Computed values

We ran DFT-r2SCAN on rhombohedral Na2Li5Sn4 (space group R-3m) and found that its density of states at the Fermi energy is 0.20 per eV per atom.
When rhombohedral KNa2ScI6 (space group R3) is calculated with r2SCAN+rVV10, the K 3p electron count per atom (filled states) is 6.0, the potassium 3p band centre (filled states only, valence band top at zero) is -12.64 eV, the Sc 3d electron count per atom (filled states) is 1.6, the I 5p electron count per atom (filled states) is 5.5 and the iodine 5p band centre (filled states only, valence band top at zero) is -1.12 eV.